Simulation summary

Calculations on Fe₃Ni₂ (space group C2/m) with r2SCAN+rVV10 yield a calculated VBM–CBM gap of 0.00 eV.